| crystal | space group | case | functional | remark | result |
|---|---|---|---|---|---|
| Ca5ZnO6 | C2/m | (010) surface, 10.0 Å film | LDA | doubtful: it includes the strain energy of another functional's geometry | surface energy γ 1.60 J/m2 |
| La3FeAu | C2/m | (010) surface plane, 3.8 Å film | r²SCAN+rVV10 | - | E_vac − EF 2.37 eV |
| alpha-B2O3 | P3121 | neutral F interstitial, 45-atom cell, B-rich | PBEsol | - | E_f 0.87 eV |
| Ir2AuSi2 | I4/mmm | (101) surface plane, 6.9 Å film | HSE06 | doubtful: it includes the strain energy of another functional's geometry | surface energy γ 2.12 J/m2 |
| NbAlCo2 | I-4m2 | - | PBEsol | - | volume per atom 12.7 A^3/atom |
| SrGaSiH | P3m1 | (11-20) surface plane, 4.2 Å film | HSE12 | - | E_vac − E_CBM 2.87 eV |
| InGa3N2As2 | Pm | neutral arsenic interstitial, 32-atom cell, from the pure elements | r²SCAN+SOC | doubtful: it includes the strain energy of another functional's geometry | E_f 1.55 eV |
| ZrTi3C2S2 | P3m1 | - | HISS | - | DOS near EF (about ±0.4 eV) 0.224 states/eV per atom |
| SrMgPtGa2 | Imm2 | (100) surface plane, 6.5 Å film | HSE06 | - | DOS near EF (about ±0.2 eV) 0.488 states/eV per atom |
| Zr3Ni4Sb2As2 | Fmm2 | neutral lithium interstitial, 33-atom cell, from the pure elements | MACE-MPA-0 (machine-learned potential) | - | E_f -1.38 eV |
| RbCu2Br3 | Cmcm | sulfur replacing bromine (4-fold site), 1 in 12 | HSE06 | - | energy of substitution 0.99 eV |
| CsAuCdSe2 | C2/m | neutral selenium vacancy, 30-atom cell, from the pure elements | r2SCAN | - | E_f 1.96 eV |